Simulation summary

Within LDA, the (100) surface of Nb3Rh7 [C2/m] (13.7 Å film) is found to have a WF of 4.4 eV.
Within HSE06, the intermetallic W7Co6 (10-11) surface [R-3m] (4.1 Å thick) is found to have a WF of 4.5 eV.
Within r2SCAN, the (10-10) surface of Sc4Rh2AuCu [R-3m] (4.0 Å film) is found to have a WF of 3.1 eV.
A (0001) film of Mg4PdZn2 (about 7 Å thick (on the ordered crystal's own axes)) was studied in optB88-vdW, where its WF equals 3.6 eV.
Within r2SCAN, the ordered RhIn0.2Al0.8 (110) surface [P4/mmm] (8.4 Å thick) is found to have a WF of 4.7 eV.
Within r2SCAN+SOC, the intermetallic V8Au (110) surface [I4/mmm] (12.5 Å thick) is found to have a WF of 4.7 eV.
the intermetallic Zr5Ru4Ni (110) surface [P4/mmm] (9.1 Å thick) was studied in LDA, where its WF equals 3.9 eV.
the intermetallic Pd3Sn (100) surface [I4/mmm] (8.1 Å thick) was studied in PBEsol, where its WF equals 4.7 eV.
the intermetallic Hf8Sn (100) surface [I4/mmm] (18.9 Å thick) was studied in PBEsol, where its WF equals 3.6 eV.
Within HSE06, the (10-10) surface of MgSc2Hf [R-3m] (9.2 Å film) is found to have a WF of 3.4 eV.
The (110) surface of LiTaCoAl [F-43m] (4.2 Å film) was studied in r2SCAN, where its WF equals 3.3 eV.
The (010) surface of ScCoP [Pnma] (9.3 Å film) was studied in PBEsol, where its WF equals 4.0 eV.
Within vdW-DF, the (001) surface of Ir2Pt [Cmcm] (9.6 Å film) is found to have a WF of 5.5 eV.
A (001)-oriented surface of chromium hafnium carbide Cr2Hf2C3 [C2/m] (4.8 Å thick) was studied in HSE06 (remark: doubtful), where its WF equals 3.9 eV.
Within r2SCAN, a (11-20)-oriented surface of vanadium gold aluminum carbide V4AuAlC2 [P-6m2] (5.8 Å thick) is found to have a WF of 4.1 eV.
the intermetallic SrCa2Zn3 (110) surface [P4/mmm] (7.8 Å thick) was studied in vdW-DF3-opt2, where its WF equals 3.2 eV.
A (10-10)-oriented surface of vanadium tungsten germanide V3W3Ge2 [R32] (5.9 Å thick) was studied in r2SCAN, where its WF equals 4.2 eV.
Within PBEsol, the intermetallic CaCuBi (001) surface [P4/nmm] (13.8 Å thick) is found to have a WF of 2.6 eV.
Within LDA, the (110) surface of Sc4TiIn5 [P4/mmm] (8.8 Å film) (remark: doubtful) is found to have a WF of 3.6 eV.
Within r2SCAN+rVV10, the V (001) surface [Im-3m] (5.9 Å thick) (remark: doubtful) is found to have a WF of 3.9 eV. In the lab, V (Im-3m) shows a work function of 4.44 eV (contact potential).
Within LDA, the intermetallic Nb2Ni (101) surface [I4/mcm] (11.4 Å thick) is found to have a WF of 4.4 eV.
A (11-20)-oriented surface of titanium indium nitride Ti2InN [R-3m] (4.6 Å thick) was studied in LDA, where its WF equals 3.6 eV.
A (001)-oriented surface of strontium aluminum oxide Sr2AlO4 [I4/mmm] (6.2 Å thick) was studied in PBEsol, where its WF equals 4.2 eV.
the intermetallic ScHf4Zn5 (110) surface [P4/mmm] (9.2 Å thick) was studied in HISS, where its WF equals 4.3 eV.
Within BEEF-vdW, the intermetallic MgPt2Zn2Ga2 (11-20) surface [R-3m] (10.8 Å thick) is found to have a WF of 4.7 eV.
Within r2SCAN+D3(BJ), the intermetallic CaAg2Zn2 (100) surface [I4/mmm] (6.3 Å thick) is found to have a WF of 3.8 eV.
A (11-20)-oriented surface of zirconium oxide Zr3O [P6_322] (14.0 Å thick) was studied in r2SCAN, where its WF equals 3.3 eV.
Within HSE06, the (100) surface of Ba2Cu3Se2O2 [I4/mmm] (6.0 Å film) (remark: doubtful) is found to have a WF of 4.1 eV.
A (11-20) film of intermetallic RuCo2PtAl4 (~8 Å thick ({110} of the parent cubic lattice), outermost Al replaced by Ge) was studied in r2SCAN, where its WF equals 4.8 eV.
the intermetallic TiTaNiAu (110) surface [P4mm] (4.5 Å thick) was studied in TASK, where its WF equals 3.9 eV.
The (100) surface of Ir2CoZn [I-4m2] (9.2 Å film) was studied in LDA, where its WF equals 5.4 eV.
the intermetallic Au8Sn (001) surface [I4/mmm] (4.1 Å thick) was studied in LDA (remark: doubtful), where its WF equals 5.1 eV.